When monoclinic CrMgBa3O6 (C2/c, No. 15) is calculated with PBE+U, the max. atomic spin moment ms is 2.090 μ_B.